compound & space group & system & method & result \\
\hline
(0001)-oriented hexagonal Ag$_3$ZnIn$_3$ surface & P6$_3$/mmc & 11.1 Å thick film & HISS & calculated E$_{gap}$ 0.00 eV \\
monoclinic Gd$_2$Si$_2$O$_7$ & P2$_1$/c & neutral O vacancy ($\mathrm{V_{O}}$) (site 4 of 4), 44 atoms per supercell & DSH & calculated widest DOS gap near the Fermi level E$_F$ 5.322 eV; calculated electronic gap between occupied and empty levels 5.322 eV; total spin magnetic moment of the cell 56 Bohr magnetons; largest local magnetic moment (spin contribution) 6.979 Bohr magnetons \\